First-principles data

According to HISS, defect complex of an oxygen vacancy and an added nitrogen atom near the a-Al2O3/a-InGaZnO4 heterointerface (6.6 Å into the a-InGaZnO4 from interface 2) (remark: one site in one model; the defect moves or rebonds away from this site; includes a wider rearrangement of the stack; an unsure charge correction; the same calculation in HSE06 missed its lab check) has a transition level above valence band of amorphous InGaZnO4 (+5/-1) of 2.51 eV.
According to r2SCAN, N_O point defect close to the interface of amorphous SiO2 on amorphous InGaZnO4 (0.8 Å from interface 1 in a-InGaZnO4, coordinated by 1 Ga, 1 In and 1 Si) (remark: one site in one model; a metastable level in HSE06; the glass itself may hold the carrier; includes a wider rearrangement of the stack; not converged with the cell's size; an unsure charge correction; the same calculation in HSE06 missed its lab check) has a transition level above valence band of amorphous InGaZnO4 (+5/0) of 1.30 eV and a transition level above valence band of amorphous InGaZnO4 (+4/+3) of 1.17 eV.